Computed values

LaAgZnAs2 (P3m1) (+1.8% shear strain between [1-100] and [0001]) was studied in MACE-MPA-0 (machine-learned potential), where its E_strain equals 0.259 meV per atom and its shear stress σ_s equals 0.218 GPa.